First-principles data

At the r2SCAN+rVV10 level, the reaction Sr-O + NH3 → Sr-NH2 + H-O of one molecule with one Sr-O bond in vitreous SrTiO3 (at one 2.41 Å bond picked for a low transition state, with the attacked Sr bonded to 7 O, and the leaving O to 2 Ti and 1 Sr at angles of 106° and 159° to the bond, at the transition state) (remark: a learned potential made the glass; other bonds change too; the attacked bond doesn't fully break) shows a Bader charge on the attacked Sr atom of 1.65 e, a net atomic charge of the leaving O from Bader analysis of -1.36 e, a partial charge (Bader) on the molecule's N of -1.39 e and a Bader effective charge of the H atom that undergoes transfer of 0.60 e.